DFT results

Formula & Space group & Case & Theory & Remark & Result \\
\hline
monoclinic BiNbO$_{5}$ & P2 & - & r2SCAN+rVV10 & the magnetic order is undecided & largest atomic moment 0.57 μB; magnetisation 0.07 T; lead of parallel spins over the best other order -3 meV per magnetic atom \\
rhombohedral Rb$_{6}$Ti$_{7}$Te$_{14}$ & R$\bar{3}$ & - & r²SCAN & - & density 5.00 g/cm³; energy above competing phases 40 meV/atom; cohesive energy 3.56 eV/atom; states at Fermi level 0.28 per eV per atom \\
monoclinic Pb$_{7}$C$_{2}$ & P2$_{1}$/m & - & r²SCAN & - & energy of formation 0.04 eV/atom \\
AuS & C2/m & no spin & r2SCAN+rVV10 & - & density 8.82 g/cm³; cohesive energy 3.53 eV/atom \\
monoclinic Fe$_{2}$SeS$_{2}$ & C2/c & - & r2SCAN+rVV10 & - & net moment 0.47 μB/atom \\
orthorhombic Ba$_{2}$CuTe$_{3}$ & Cmcm & - & r²SCAN & - & energy of formation -1.42 eV/atom \\
rhombohedral MnNi$_{3}$Al$_{4}$ & R$\bar{3}$m & - & r²SCAN & - & bulk modulus 129 GPa \\
Co4Pd & R-3m & - & r2SCAN+rVV10 & - & bulk modulus 213 GPa \\
orthorhombic Ba$_{2}$OsO$_{3}$N & Cmcm & - & r²SCAN & - & density 8.20 g/cm³; energy above competing phases -7 meV/atom; cohesive energy 5.59 eV/atom; states at Fermi level 0.25 per eV per atom \\
IrO(NO3)2 & P1 & - & r2SCAN+rVV10 & - & largest atomic moment 0.41 μB; magnetisation 0.04 T \\
Ni4Pd & Immm & (110) surface & r2SCAN+rVV10 & - & surface energy 2.14 J/m2 \\
triclinic ScHf$_{3}$N$_{5}$ & P$\bar{1}$ & - & r²SCAN & - & volume 12.8 Å³/atom \\